Calculated properties

Q: What does r2SCAN give for orthorhombic Lu₂PtGe₆ (Cmce, No. 64)?
A: The modulus of rigidity (G) is 61 GPa and the modulus of elasticity is 153 GPa.

Task: estimate the vdW-DF-cx result for trigonal GeNF (P3̄m1, No. 164).
Answer: net magnetization 0.00 Bohr magnetons per atom

Task: estimate the r2SCAN+rVV10 result for tetragonal RaTiO₃ (P4mm, No. 99).
Answer: average volume per atom 13.6 Å³ per atom

Task: estimate the r2SCAN result for the (100) facet of triclinic Sr₆Zr₂SnO₁₀S₂ (P1̄, No. 2).
Answer: IP 5.13 eV

Task: estimate the r2SCAN result for cubic Sc₆Ti₁₀C₁₅ (Im3̄m, No. 229).
Answer: E_form -0.76 eV per atom

Task: estimate the r2SCAN result for triclinic Mg₄InGa₇Te₁₆ (P1, No. 1).
Answer: compression modulus 29 GPa

Q: What does HSE06 give for Al2O3 (Imma)?
A: The computed band gap is 6.57 eV.
Experiment gives Al2O3 (hR10, R-3c) a band gap of 8.7 eV (ceramic, >99% purity).

Task: estimate the r2SCAN result for monoclinic Ta₁₉Pt₃Zn₈ (Cm, No. 8).
Answer: net magnetization 0.00 Bohr magnetons per atom

Task: estimate the r2SCAN result for tetragonal Co₂AlSb (P4/mmm, No. 123).
Answer: theoretical density 6.53 g/cm3, cohesion energy 3.93 eV per atom and density of states at the Fermi level 0.376 per eV per atom

Task: estimate the r2SCAN result for tetragonal CsYIr₄Ge₂Si₂ (P4/mmm, No. 123).
Answer: E_form -0.78 eV per atom

Q: What does r2SCAN+U give for the (100) facet of cubic Mg₃NiO₄ (Pm3̄m, No. 221)?
A: The E_surf is 1.12 J/m2.

Q: What does r2SCAN give for ZnAl2SiN4 (I-4)?
A: The average volume per atom is 10.3 Å³ per atom.

Q: What does r2SCAN give for SrZnF4 (I41/a)?
A: The compression modulus is 66 GPa.

Q: What does r2SCAN give for the (101̄3) facet of hexagonal WTeS (P6₃mc, No. 186) (remark: may be polar)?
A: The E_surf is 0.71 J/m2.

Task: estimate the r2SCAN+U result for tetragonal BaLa₂NiO₅ (P4/nmm, No. 129).
Answer: modulus of rigidity (G) 53 GPa and modulus of elasticity 135 GPa

Task: estimate the r2SCAN result for triclinic Sc₄Zr₃O₁₂ (P1̄, No. 2).
Answer: E_form -3.78 eV per atom